First-principles data

crystal & theory & theoretical band gap [eV] & experiment \\
\hline
GaAs & GGA-PBE & 0.15 & band gap = 1.42 eV (300 K, bulk) \\